Ru(0001), with a quarter layer of O in hcp hollows (2×2), Ru atom (bonded to 10 C) of intact adsorbed (2,4-dimethylpentadienyl)(ethylcyclopentadienyl)ruthenium, coverage 0.99 per nm² | PBEsol ΔSCF on r2SCAN+rVV10 geometries (remark: its lab check passed, but had no case like this; less sure for a transition metal in a compound) | Ru 3d5/2 core-level binding energy relative to E_F (calibrated against one experimental peak): 280.47 eV | ruthenium 3d5/2 core-electron binding energy shift (ΔCEBE) from the same level in the substrate: 0.48 eV
bare RuAl(110), surface Ru atom (bonded to 6 Al and 4 Ru, and to Cl of the adsorbate; level with the adsorbate-free surface's top heavy atom; one of 4 alike) beside reacted SiMeCl3 (split into CH3Si (on Al and Ru) and 3 × Cl (on Al and Ru)), coverage 1.00 per nm² | RPBE ΔSCF on r2SCAN+rVV10 geometries (remark: its lab check passed, but had no case like this; its calibration, in a metal, may not carry over; other products may be lower) | Ru 3d5/2 core-level binding energy relative to E_F (calibrated against one experimental peak): 278.62 eV